| formula | symmetry | case | theory | result | expt. |
|---|---|---|---|---|---|
| Li₂PdCuH₆ | Fm-3m, #225 | - | DFT (PBEsol) | cell volume per atom 7.9 Å^3/atom | - |
| CuGaGe₂P₄ | Pc, #7 | - | r2SCAN+rVV10 | magnetic moment 0.00 μB per atom | - |
| SbSiTe₃ | R-3, #148 | temperature: 600, bands: hse06, carriers: holes, doping: 19 | AMSET without the carriers' screening of phonons (r2SCAN's bands fitted to HSE06's, with spin-orbit coupling) | AMSET thermopower at 600 K for 10¹⁹ cm⁻³ hole doping 444 μV/K; peak thermoelectric power factor (PF) for holes calculated with AMSET at 600 K 18.0 μW/(cm K²); (S²σ)_max for hole doping along the highest-PF axis (AMSET, T = 600 K) 22.0 μW/(cm K²); ratio of the maximum p-type power factor along the best axis to the worst-axis power factor at the same carrier concentration (AMSET, 600 K) 2.6; p-type zT_max at 600 K for an assumed κ_lat 0.72 | - |
| Tl₄PbO₃ | Cm, #8 | - | rev-vdW-DF2 | cell volume per atom 22.3 Å^3/atom | - |
| ThCr2Si2-type PrIr₂Si₂ | - | U: 5, valence: 3 | r2SCAN+U, with Pr³⁺ and U = 5 eV | Eg (r2SCAN+U, 4f electrons included) 0.00 eV | - |
| ordered Ba₀.₅Sr₁.₅ErNbO₆ | Cm, #8 | - | r2SCAN+rVV10 | ΔEf -3.48 eV per atom | - |
| Ag₂SnCl₆ | P-31m, #162 | - | HSE06, on the structure from r2SCAN+rVV10 | HSE06 electronic dielectric constant 4.16 | - |
| BeGaNS | P3m1 | - | r2SCAN meta-GGA | K0 139 GPa | - |
| Sr2AuSb | Fm-3m | (111) surface | r2SCAN+rVV10 | surface energy γ 0.65 J m-2 | - |
| Sr₂MgNiMn₄O₁₂ | C2/m, #12 | - | HSE06 hybrid DFT | calculated smallest valence-to-conduction band separation at the same k-point 3.41 eV | - |
| Na₆WNiAs₄ | I222, #23 | - | r2SCAN+rVV10 | K0 34 GPa | - |
| ordered PbHf₀.₅Ti₀.₅O₃ | R3, #146 | - | HSE06 hybrid DFT | calculated Eg 3.67 eV | - |
| Hf₂Zr₂Os₂PdPtSb₄ | C2, #5 | - | r2SCAN meta-GGA | K0 152 GPa | - |
| chalcopyrite BeSiN₂ | - | - | HSE06 hybrid DFT | calculated smallest valence-to-conduction band separation at the same k-point 4.88 eV; density 3.27 g/cc | BeSiN2 (wurtzite, P63mc): density 3.24 g/cm³ (X-ray density) |
| Pb₅Te₄I | I4/m, #87 | - | r2SCAN meta-GGA | magnetic moment 0.00 μB per atom | - |
| In₃Ga₃As₂P₄ | I-42d, #122 | - | r2SCAN meta-GGA | K0 73 GPa | - |